DFT results

PBEsol predicts that a SrTiO₃-based perovskite alloy with 1 Ta on the Ti sublattice and 1 N on the O sublattice per 4 formula units (lowest arrangement found, stress-free, space group P4, pseudocubic axes a ≤ b ≤ c) (remark: the same calculation in r2SCAN+rVV10 missed its lab check; the cell is polar, so this may be a frozen ferroelectric's response; omits the quantum motion that keeps real SrTiO3 non-polar) has a polar soft-mode frequency ωSM along a of 63 cm⁻¹, a frequency of the soft mode polarized along b of 63 cm⁻¹, a wavenumber of the soft transverse optical phonon polarised along c of 99 cm⁻¹, a proportion of the ionic dielectric response along a arising from the soft phonon of 0.31, a b-axis soft-mode contribution normalized to the b-axis ionic dielectric constant of 0.31 and a fractional soft-mode contribution to ε_ion along c of 0.12.
PBEsol gives the rutile polymorph of TiO₂ ((001) film at +3% biaxial strain, space group I-4, the ideal rutile cell's axes a ≤ b) (remark: the same calculation in r2SCAN+rVV10 missed its lab check; r2SCAN+rVV10 missed a lab check of how strain shifts anatase's soft mode; undoped rutile TiO2 comes out much too soft) a polar soft-mode frequency ωSM along a of 115 cm⁻¹, a frequency of the soft mode polarized along b of 115 cm⁻¹, a wavenumber of the soft transverse optical phonon polarised along c of 131 cm⁻¹, a proportion of the ionic dielectric response along a arising from the soft phonon of 0.53, a b-axis soft-mode contribution normalized to the b-axis ionic dielectric constant of 0.53 and a fractional soft-mode contribution to ε_ion along c of 0.27.
PBEsol predicts that rutile TiO₂ with 2 Ti replaced by Al and 1 oxygen vacancy in a supercell of 8 formula units (lowest arrangement found, (101) film strained 50% of the way to the lattice of SnO2, space group P1, the ideal rutile cell's axes) (remark: the same calculation in r2SCAN+rVV10 missed its lab check; the cell is polar, so this may be a frozen ferroelectric's response; r2SCAN+rVV10 missed a lab check of how strain shifts anatase's soft mode; undoped rutile TiO2 comes out much too soft) has a polar soft-mode frequency ωSM along a of 230 cm⁻¹, a frequency of the soft mode polarized along b of 252 cm⁻¹, a wavenumber of the soft transverse optical phonon polarised along c of 117 cm⁻¹, a proportion of the ionic dielectric response along a arising from the soft phonon of 0.12, a b-axis soft-mode contribution normalized to the b-axis ionic dielectric constant of 0.16 and a fractional soft-mode contribution to ε_ion along c of 0.70.
PBEsol gives KTaO₃ perovskite ((001) film at -3% biaxial strain, space group P4mm, pseudocubic axes a ≤ b) (remark: the same calculation in r2SCAN+rVV10 missed its lab check; functionals give different space groups; r2SCAN+rVV10 missed a lab check of how strain shifts anatase's soft mode; the soft mode is very sensitive to the pseudopotentials) a polar soft-mode frequency ωSM along a of 172 cm⁻¹, a frequency of the soft mode polarized along b of 172 cm⁻¹, a wavenumber of the soft transverse optical phonon polarised along c of 278 cm⁻¹, a proportion of the ionic dielectric response along a arising from the soft phonon of 0.34, a b-axis soft-mode contribution normalized to the b-axis ionic dielectric constant of 0.34 and a fractional soft-mode contribution to ε_ion along c of 0.76.
LDA predicts that the anatase polymorph of TiO₂ with substitution of 1 Ti by Y and 1 O by Cl in every 16 formula units (lowest arrangement found, stress-free, space group Pm, the ideal anatase cell's axes a ≤ b) (remark: the same calculation in r2SCAN+rVV10 missed its lab check; the cell is polar, so this may be a frozen ferroelectric's response; its symmetry isn't settled; one mode may be slightly unstable) has a polar soft-mode frequency ωSM along a of 261 cm⁻¹, a frequency of the soft mode polarized along b of -20 cm⁻¹, a wavenumber of the soft transverse optical phonon polarised along c of 329 cm⁻¹, a proportion of the ionic dielectric response along a arising from the soft phonon of 0.27, a b-axis soft-mode contribution normalized to the b-axis ionic dielectric constant of 0.46 and a fractional soft-mode contribution to ε_ion along c of 0.13.
r2SCAN+rVV10 predicts that Ti-site-substituted SrTiO₃ in the perovskite structure (1 Zr per 4 f.u.) ((001) film at -2% biaxial strain, space group P4, pseudocubic axes a ≤ b) (remark: this method missed its lab check; for one orientation of the dopants; the cell is polar, so this may be a frozen ferroelectric's response; r2SCAN+rVV10 missed a lab check of how strain shifts anatase's soft mode; omits the quantum motion that keeps real SrTiO3 non-polar) has a polar soft-mode frequency ωSM along a of 113 cm⁻¹, a frequency of the soft mode polarized along b of 113 cm⁻¹, a wavenumber of the soft transverse optical phonon polarised along c of 169 cm⁻¹, a proportion of the ionic dielectric response along a arising from the soft phonon of 0.14, a b-axis soft-mode contribution normalized to the b-axis ionic dielectric constant of 0.14 and a fractional soft-mode contribution to ε_ion along c of 0.41.
r2SCAN+rVV10 predicts that TiO₂ in the rutile structure with Zn on 1 of the Ti sites and H on 2 of the interstitial sites in 8 formula units (lowest arrangement found, stress-free, space group Cm, the ideal rutile cell's axes a ≤ b) (remark: this method missed its lab check; undoped rutile TiO2 comes out much too soft) has a polar soft-mode frequency ωSM along a of 214 cm⁻¹, a frequency of the soft mode polarized along b of 223 cm⁻¹, a wavenumber of the soft transverse optical phonon polarised along c of 112 cm⁻¹, a proportion of the ionic dielectric response along a arising from the soft phonon of 0.47, a b-axis soft-mode contribution normalized to the b-axis ionic dielectric constant of 0.37 and a fractional soft-mode contribution to ε_ion along c of 0.31.
LDA gives SrHfO₃ perovskite ((001) film at -2% biaxial strain, space group P21/m, pseudocubic axes a ≤ b) (remark: the same calculation in r2SCAN+rVV10 missed its lab check; r2SCAN+rVV10 missed a lab check of how strain shifts anatase's soft mode) a polar soft-mode frequency ωSM along a of 141 cm⁻¹, a frequency of the soft mode polarized along b of 141 cm⁻¹, a wavenumber of the soft transverse optical phonon polarised along c of 172 cm⁻¹, a proportion of the ionic dielectric response along a arising from the soft phonon of 0.17, a b-axis soft-mode contribution normalized to the b-axis ionic dielectric constant of 0.16 and a fractional soft-mode contribution to ε_ion along c of 0.34.
r2SCAN+rVV10 predicts that anatase-phase TiO₂ in which 1 Al and 1 Ta replace Ti atoms in a cell of 8 formula units (lowest arrangement found, stress-free, space group P-42m, the ideal anatase cell's axes a ≤ b) (remark: this method missed its lab check) has a polar soft-mode frequency ωSM along a of 221 cm⁻¹, a frequency of the soft mode polarized along b of 221 cm⁻¹, a wavenumber of the soft transverse optical phonon polarised along c of 360 cm⁻¹, a proportion of the ionic dielectric response along a arising from the soft phonon of 0.32, a b-axis soft-mode contribution normalized to the b-axis ionic dielectric constant of 0.32 and a fractional soft-mode contribution to ε_ion along c of 0.82.
LDA gives rocksalt MgO ((001) film at +2% biaxial strain, space group I4/mmm, pseudocubic axes a ≤ b) (remark: the same calculation in r2SCAN+rVV10 missed its lab check; r2SCAN+rVV10 missed a lab check of how strain shifts anatase's soft mode) a polar soft-mode frequency ωSM along a of 349 cm⁻¹, a frequency of the soft mode polarized along b of 349 cm⁻¹, a wavenumber of the soft transverse optical phonon polarised along c of 458 cm⁻¹, a proportion of the ionic dielectric response along a arising from the soft phonon of 1, a b-axis soft-mode contribution normalized to the b-axis ionic dielectric constant of 1 and a fractional soft-mode contribution to ε_ion along c of 1.
LDA predicts that rutile-phase TiO₂ with 1 substitutional Zr on the Ti sublattice per 8-formula-unit supercell ((101) film clamped to the lattice of RuO2, space group P1, the ideal rutile cell's axes) (remark: the same calculation in r2SCAN+rVV10 missed its lab check; functionals disagree on whether it's polar; for one orientation of the dopants; the cell is polar, so this may be a frozen ferroelectric's response; r2SCAN+rVV10 missed a lab check of how strain shifts anatase's soft mode; undoped rutile TiO2 comes out much too soft) has a polar soft-mode frequency ωSM along a of 26 cm⁻¹, a frequency of the soft mode polarized along b of 43 cm⁻¹, a wavenumber of the soft transverse optical phonon polarised along c of 43 cm⁻¹, a proportion of the ionic dielectric response along a arising from the soft phonon of 0.16, a b-axis soft-mode contribution normalized to the b-axis ionic dielectric constant of 0.48 and a fractional soft-mode contribution to ε_ion along c of 0.22.
LDA gives a perovskite (SrTiO₃)_8 cell with 1 Sr missing and Ta occupying 2 of the Ti positions (lowest arrangement found, stress-free, space group P2, pseudocubic axes a ≤ b ≤ c) (remark: the same calculation in r2SCAN+rVV10 missed its lab check; the cell is polar, so this may be a frozen ferroelectric's response; omits the quantum motion that keeps real SrTiO3 non-polar) a polar soft-mode frequency ωSM along a of 86 cm⁻¹, a frequency of the soft mode polarized along b of 115 cm⁻¹, a wavenumber of the soft transverse optical phonon polarised along c of 156 cm⁻¹, a proportion of the ionic dielectric response along a arising from the soft phonon of 0.28, a b-axis soft-mode contribution normalized to the b-axis ionic dielectric constant of 0.16 and a fractional soft-mode contribution to ε_ion along c of 0.12.
LDA gives rutile-phase TiO₂ with 3 substitutional Ce on the Ti sublattice per 8-formula-unit supercell (one quasi-random cell, stress-free, space group C2, the ideal rutile cell's axes a ≤ b) (remark: the same calculation in r2SCAN+rVV10 missed its lab check; the cell is polar, so this may be a frozen ferroelectric's response; undoped rutile TiO2 comes out much too soft) a polar soft-mode frequency ωSM along a of 68 cm⁻¹, a frequency of the soft mode polarized along b of 68 cm⁻¹, a wavenumber of the soft transverse optical phonon polarised along c of 113 cm⁻¹, a proportion of the ionic dielectric response along a arising from the soft phonon of 0.11, a b-axis soft-mode contribution normalized to the b-axis ionic dielectric constant of 0.11 and a fractional soft-mode contribution to ε_ion along c of 0.13.
LDA gives the anatase polymorph of TiO₂ with substitution of 1 Ti by Ba and 2 O by F in every 16 formula units (lowest arrangement found, stress-free, space group P-4m2, the ideal anatase cell's axes a ≤ b) (remark: the same calculation in r2SCAN+rVV10 missed its lab check) a polar soft-mode frequency ωSM along a of 241 cm⁻¹, a frequency of the soft mode polarized along b of 241 cm⁻¹, a wavenumber of the soft transverse optical phonon polarised along c of 310 cm⁻¹, a proportion of the ionic dielectric response along a arising from the soft phonon of 0.12, a b-axis soft-mode contribution normalized to the b-axis ionic dielectric constant of 0.12 and a fractional soft-mode contribution to ε_ion along c of 0.47.
r2SCAN+rVV10 predicts that Ruddlesden-Popper-type Ba₃Ti₂O₇ (stress-free, space group Fmm2, the ideal Ruddlesden-Popper cell's axes a ≤ b) (remark: this method missed its lab check; functionals disagree on how polar it is; the cell is polar, so this may be a frozen ferroelectric's response) has a polar soft-mode frequency ωSM along a of 162 cm⁻¹, a frequency of the soft mode polarized along b of 162 cm⁻¹, a wavenumber of the soft transverse optical phonon polarised along c of 140 cm⁻¹, a proportion of the ionic dielectric response along a arising from the soft phonon of 0.48, a b-axis soft-mode contribution normalized to the b-axis ionic dielectric constant of 0.48 and a fractional soft-mode contribution to ε_ion along c of 0.12.
r2SCAN+rVV10 gives CaZrO₃ perovskite ((110) film at +2% biaxial strain, space group Pnma, pseudocubic axes a ≤ b) (remark: this method missed its lab check; r2SCAN+rVV10 missed a lab check of how strain shifts anatase's soft mode) a polar soft-mode frequency ωSM along a of 175 cm⁻¹, a frequency of the soft mode polarized along b of 175 cm⁻¹, a wavenumber of the soft transverse optical phonon polarised along c of 84 cm⁻¹, a proportion of the ionic dielectric response along a arising from the soft phonon of 0.16, a b-axis soft-mode contribution normalized to the b-axis ionic dielectric constant of 0.16 and a fractional soft-mode contribution to ε_ion along c of 0.71.
r2SCAN+rVV10 gives anatase-phase TiO₂ in which 2 Ga and 1 W replace Ti atoms in a cell of 16 formula units (lowest arrangement found, stress-free, space group P-4m2, the ideal anatase cell's axes a ≤ b) (remark: this method missed its lab check) a polar soft-mode frequency ωSM along a of 259 cm⁻¹, a frequency of the soft mode polarized along b of 259 cm⁻¹, a wavenumber of the soft transverse optical phonon polarised along c of 332 cm⁻¹, a proportion of the ionic dielectric response along a arising from the soft phonon of 0.52, a b-axis soft-mode contribution normalized to the b-axis ionic dielectric constant of 0.52 and a fractional soft-mode contribution to ε_ion along c of 0.53.
LDA gives the rutile polymorph of TiO₂ ((100) film strained 50% of the way to the lattice of WO2, space group Pnnm, the ideal rutile cell's axes) (remark: the same calculation in r2SCAN+rVV10 missed its lab check; r2SCAN+rVV10 missed a lab check of how strain shifts anatase's soft mode; undoped rutile TiO2 comes out much too soft) a polar soft-mode frequency ωSM along a of 146 cm⁻¹, a frequency of the soft mode polarized along b of 120 cm⁻¹, a wavenumber of the soft transverse optical phonon polarised along c of 156 cm⁻¹, a proportion of the ionic dielectric response along a arising from the soft phonon of 0.96, a b-axis soft-mode contribution normalized to the b-axis ionic dielectric constant of 0.98 and a fractional soft-mode contribution to ε_ion along c of 1.
LDA predicts that Ruddlesden-Popper-type Sr₄Ti₃O₁₀ ((001) film at -1% biaxial strain, space group Cmce, the ideal Ruddlesden-Popper cell's axes a ≤ b) (remark: the same calculation in r2SCAN+rVV10 missed its lab check; r2SCAN+rVV10 missed a lab check of how strain shifts anatase's soft mode) has a polar soft-mode frequency ωSM along a of 135 cm⁻¹, a frequency of the soft mode polarized along b of 135 cm⁻¹, a wavenumber of the soft transverse optical phonon polarised along c of 194 cm⁻¹, a proportion of the ionic dielectric response along a arising from the soft phonon of 0.13, a b-axis soft-mode contribution normalized to the b-axis ionic dielectric constant of 0.13 and a fractional soft-mode contribution to ε_ion along c of 0.30.